When orthorhombic RuTi3CN in Amm2, #38 is calculated with PBEsol, the lowest optical phonon at the zone centre (negative if imaginary) is -49.01 cm⁻¹.

We ran LDA on tetragonal Ag2CuSbTe4 in I-42m, #121 and found that its lowest optical phonon at the zone centre (negative if imaginary) is 38.86 cm⁻¹.

We ran optB88-vdW on TiNiCuAl in F-43m (at 8 GPa) and found that its lowest optical phonon at the zone centre (negative if imaginary) is 146.2 cm⁻¹.

We ran rev-vdW-DF2 on trigonal BeTe in P-3m1, #164 and found that its lowest optical phonon at the zone centre (negative if imaginary) is 37.76 cm⁻¹, its mean lattice thermal conductivity at 300 K is 17.60 W/(m K), its lattice thermal conductivity across the c axis at 300 K is 25.27 W/(m K), its lattice thermal conductivity along the c axis at 300 K is 2.261 W/(m K) and its mean lattice thermal conductivity at 300 K with a single isotope of each element is 18.90 W/(m K).

We ran PBEsol on ZrFe4Au in F-43m (-1.5% biaxial strain in the (001) plane, other dimensions held) and found that its lowest optical phonon at the zone centre (negative if imaginary) is 130.8 cm⁻¹.

We ran HSE06 on tetragonal Pb6CdSe7 in I4/mmm, #139 and found that its lowest optical phonon at the zone centre (negative if imaginary) is -58.11 cm⁻¹.

We ran PBEsol on orthorhombic Ru2CuAl3 in Cmmm, #65 and found that its lowest optical phonon at the zone centre (negative if imaginary) is 132.7 cm⁻¹, its electron-phonon coupling constant λ is 0.306 and its electrons' mean free path at 300 K is 14.13 nm.

When tetragonal AgZnAsO4 in I-4, #82 (+0.75% (001) biaxial strain) is calculated with r²SCAN, the lowest optical phonon at the zone centre (negative if imaginary) is 55.08 cm⁻¹, the mean electronic relative permittivity is 3.457, the long-wavelength refractive index (mean over directions) is 1.859 and the birefringence (extraordinary less ordinary index) is -0.063.

When monoclinic AuAsTe4 in C2/m, #12 is calculated with r²SCAN, the lowest optical phonon at the zone centre (negative if imaginary) is 12.55 cm⁻¹.

When trigonal Mo3S2Se2Te2 in P3m1, #156 is calculated with rVV10, the lowest optical phonon at the zone centre (negative if imaginary) is 14.95 cm⁻¹.

We ran PET-OMat-S (machine-learned potential) on orthorhombic Ca6PtAg in Amm2, #38 and found that its lowest optical phonon at the zone centre (negative if imaginary) is 52.91 cm⁻¹.

When hexagonal NaLuO2 in P63/mmc, #194 (uniaxial [1-100] strain of +1%) is calculated with PBEsol, the lowest optical phonon at the zone centre (negative if imaginary) is 31.21 cm⁻¹, the mean electronic relative permittivity is 3.731 and the long-wavelength refractive index (mean over directions) is 1.932.

When isoferroplatinum (FePt3) is calculated with r²SCAN (remark: not the ground state), the lowest optical phonon at the zone centre (negative if imaginary) is 105.5 cm⁻¹.

When monoclinic Al4N2PAs in Pm, #6 is calculated with PBEsol, the lowest optical phonon at the zone centre (negative if imaginary) is 82.02 cm⁻¹.

When α-V2O5 (+3% (100) biaxial strain) is calculated with PBEsol, the lowest optical phonon at the zone centre (negative if imaginary) is 67.42 cm⁻¹, the mean electronic relative permittivity is 5.229 and the long-wavelength refractive index (mean over directions) is 2.287. In experiments on unstrained V2O5 (Pmmn), the electronic permittivity is 4 and the refractive index is 2.42.

We ran rev-vdW-DF2 on SiC in Cmmm (at 6 GPa) and found that its lowest optical phonon at the zone centre (negative if imaginary) is 231.3 cm⁻¹.